DFT results

HISS gives the (100) face of K₂PdTe₂ in Immm (film thickness 10.0 Å) a work function of 3.5 eV.
DFT-PBEsol predicts that Se substituting for S (site 1 of 2) in Cs2Ni3S4 in P63/mmc (1 in 16) has a substitution energy of 0.4 eV.
DFT-PBEsol gives Co9B2CSn3 in P-3m1 an energy of formation of -0.2 eV/atom.
optPBE-vdW gives a neutral Al vacancy in SrAl2S4 in Cccm (28-atom cell) (remark: doubtful) a net spin moment of the cell of 0.323 μB and a largest spin moment on one atom of 0.059 μB.
PET-MAD-S 1.6 (machine-learned potential) gives SnSi₄C₂Ge₃ in Imm2 a shear modulus (Hill average) of 62.44 GPa, a Young's modulus (Hill average) of 156.6 GPa, a Poisson's ratio (Hill average) of 0.254, a Vickers hardness (empirical estimate) of 9.428 GPa, a longitudinal speed of sound in a polycrystal of 6.449 km/s and a transverse speed of sound in a polycrystal of 3.704 km/s.
DFT-PBEsol gives the (11-20) surface of BeHfSi in P63/mmc (9.2 Å film) a surface energy of 2.5 J/m2.
DFT-PBEsol gives LaAg2Al2 in P4/nmm a density of states within about 0.2 eV of the Fermi level of 0.665 states/eV per atom, a shear modulus (Hill average) of 31.75 GPa, a Young's modulus (Hill average) of 84.83 GPa, an elastic constant C11 of 130.8 GPa, an elastic constant C12 of 50.07 GPa and an elastic constant C13 of 76.93 GPa.
hybrid DFT (HSE06) predicts that Y6C2N in C2/m has a calculated band gap of 0.0 eV.
r2SCAN+rVV10 gives the (010) face of In₂MnZr₂S₆ in C2/m (film thickness 10.9 Å) (remark: not the ground state; doubtful: it includes the strain energy of another functional's geometry) a surface energy of 0.9 J/m2.
MACE-MPA-0 (machine-learned potential) gives an arsenic dopant on a tellurium site (next to 3 Cd and 1 Mg) in MgCd₃S₃Te in Cm (1 out of 4) a substitution energy of 0.9 eV.
DFT (r2SCAN) predicts that a titanium dopant on a calcium site in Ca₃Bi₂Sb in P6₃/mcm (Ti doping level: 16.7%) (remark: doubtful) has a net spin moment of the cell of 0.500 μB and a largest spin moment on one atom of 0.584 μB.
DFT (r2SCAN) predicts that S substituting for Cr in C40 CrSi2 in P6222 (1 in 9) has a lattice constant a of 4.427 Å, a lattice constant c of 6.362 Å and a change in volume per atom of 3.642 %.